Computed values

Within DFT-PBEsol, FePd$_5$Cu$_6$ (Immm) is found to have a volume of 12.8 Å³ per atom.